According to DFT (PBEsol), FeMn3B2 (No. 42) has a heat of formation of -0.45 eV atom⁻¹.
At the OFR2 level, Ir2CuZn (P4mm) shows a volume per atom of 13.3 Å³ per atom.
According to vdW-DF-cx, In2Al5As4P3 (R3m) (+0.5% biaxial strain in the (0001) plane) has a calculated Eg of 0.97 eV.
According to SevenNet-0 (machine-learned potential), Mg2Sc2Cu (No. 139) (-1% uniaxial strain parallel to [100]) has a volume per atom of 21.2 Å³ per atom.
At the vdW-DF-cx level, SrCaAg2 (No. 38) (remark: doubtful: it includes the strain energy of another functional's geometry) shows a heat of formation of -0.29 eV atom⁻¹.
At the HSE06 hybrid DFT level, MoAlSi (Fdd2) shows a frequency of the lowest Γ-point optical mode (negative values denote imaginary frequencies) of 156.9 cm^-1.
According to PET-OMAD-S (machine-learned potential), SrBiAsO6 (No. 149) (-1.2% biaxial strain parallel to (0001)) has a frequency of the lowest Γ-point optical mode (negative values denote imaginary frequencies) of 106.0 cm^-1.
According to PET-OMAD-S (machine-learned potential), SbInS3 (No. 11) has a heat of formation of -0.43 eV atom⁻¹.
At the r2SCAN meta-GGA level, LaZrNi2 (No. 38) shows a volume per atom of 19.3 Å³ per atom.
According to DFT (PBEsol), ScAsSe3 (No. 11) has a heat of formation of -0.89 eV atom⁻¹.
At the DFT-LDA level, In3AlSb4 (I-42m) shows a calculated Eg (direct) of 0.147 eV.
According to DFT-LDA, Y3AgZn2 (No. 123) has a density of electronic states g(E) within roughly 0.4 eV on either side of the Fermi level of 0.902 states/eV per atom.